AM05 run on Lu1 N2 O4 Ti2 Y1 in C2 finished: direction-averaged optical dielectric constant = 8.064, long-wavelength refractive index n∞ averaged over polarisation directions = 2.840
r2SCAN run on As1 Hf2 Mg2 P3 in Pm, at p = 6 GPa finished: unit cell dimension a = 6.403 Å, unit-cell parameter b = 3.691 Å, length of lattice vector c = 6.484 Å, ρ = 6.578 g cm⁻³, average nearest-neighbor distance ⟨dNN⟩ = 2.600 Å, minimum distance from Mg to its nearest neighbors = 2.599 Å